First-principles data

Task: estimate the hybrid DFT (HSE06) result for Ni6Ga4AlTl (I4/mmm, no. 139).
Answer: elastic constant C33 229.5 GPa, elastic constant C44 64.09 GPa, Poisson's ratio (Hill average) 0.342, longitudinal speed of sound in a polycrystal 4.968 km/s, transverse speed of sound in a polycrystal 2.435 km/s and elastic Debye temperature 349.3 K

Q: What does DFT-PBEsol give for BaMg6Al2 (P4/mmm, no. 123)?
A: The elastic constant C33 is 53.05 GPa, the elastic constant C44 is 35.96 GPa, the Poisson's ratio (Hill average) is 0.224, the longitudinal speed of sound in a polycrystal is 5.387 km/s, the transverse speed of sound in a polycrystal is 3.213 km/s and the elastic Debye temperature is 363.5 K.

Task: estimate the DFT (r2SCAN) result for Ca3W2N6 (I4/mmm, no. 139).
Answer: elastic constant C33 217.5 GPa, elastic constant C44 43.20 GPa, Poisson's ratio (Hill average) 0.307, longitudinal speed of sound in a polycrystal 6.144 km/s, transverse speed of sound in a polycrystal 3.244 km/s and elastic Debye temperature 453.4 K

Q: What does DFT-PBEsol give for CaAu4Ag2 (I4/mmm, no. 139)?
A: The elastic constant C33 is 192.1 GPa, the elastic constant C44 is 17.08 GPa, the Poisson's ratio (Hill average) is 0.387, the longitudinal speed of sound in a polycrystal is 3.378 km/s, the transverse speed of sound in a polycrystal is 1.449 km/s and the elastic Debye temperature is 182.8 K.

Q: What does r2SCAN+rVV10 give for TiHf3S5Se3 (P3m1, no. 156)?
A: The elastic constant C33 is 35.61 GPa, the elastic constant C44 is 7.26 GPa and the Poisson's ratio (Hill average) is 0.244.

Task: estimate the DFT-PBEsol result for CaNiSi (P4/nmm).
Answer: elastic constant C33 86.33 GPa, elastic constant C44 40.52 GPa, Poisson's ratio (Hill average) 0.246, longitudinal speed of sound in a polycrystal 5.618 km/s, transverse speed of sound in a polycrystal 3.260 km/s and elastic Debye temperature 411.1 K

Q: What does DFT-PBEsol give for AuCu5Al2 (I4/mmm, no. 139)?
A: The elastic constant C33 is 182.9 GPa, the elastic constant C44 is 78.61 GPa, the Poisson's ratio (Hill average) is 0.357, the longitudinal speed of sound in a polycrystal is 4.880 km/s, the transverse speed of sound in a polycrystal is 2.304 km/s and the elastic Debye temperature is 329.8 K.

Task: estimate the DFT-PBEsol result for V4SiC2P (P-6m2, no. 187).
Answer: elastic constant C33 348.7 GPa, elastic constant C44 212.3 GPa, Poisson's ratio (Hill average) 0.258, longitudinal speed of sound in a polycrystal 8.604 km/s, transverse speed of sound in a polycrystal 4.914 km/s and elastic Debye temperature 732.7 K